[DFT-r2SCAN] Sr2DyRuO6 [P21/c]: ΔHf = -2.74 eV/atom
[DFT-r2SCAN] ZrCoZn [Cmcm]: ΔHf = -0.29 eV/atom
[rev-vdW-DF2] SrPbO2 [P21/m]: ΔHf = -2.04 eV/atom
[HSE06+D3] Mg2Ga2S5 [P-3m1]: ΔHf = -1.22 eV/atom
[r²SCANh] Bi8MnIr7O32 [P1]: ΔHf = -1.01 eV/atom
[DFT-r2SCAN] Bi12NiIn3O28 [P1]: ΔHf = -1.23 eV/atom
[DFT-r2SCAN] Hg11Cd12CoO24 [C2/m]: ΔHf = -0.86 eV/atom
[DFT-r2SCAN] CuGaTeS [Cc]: ΔHf = -0.49 eV/atom